{"formula": "TiZr₂Si₆", "sg": "Cmcm, orthorhombic", "xc": "r²SCAN", "ΔE_f [eV/atom]": -0.61}
{"formula": "Cr₃Rb₄O₁₁", "sg": "Cm, monoclinic", "xc": "r²SCAN", "volume per atom [Å³/atom]": 17.6}
{"formula": "AgKSe", "sg": "Cmcm, orthorhombic", "measured": "AgKSe (PbFCl type, P4/nmm): density = 4.84 g/cm³ (X-ray density, X-ray diffraction)", "xc": "PBE", "theoretical density [g/cm^3]": 3.14, "atomization energy per atom [eV/atom]": 2.71}
{"formula": "CeLi₂Se₂S", "sg": "Cmmm, orthorhombic", "xc": "HSE06", "calculated energy gap [eV]": 1.53}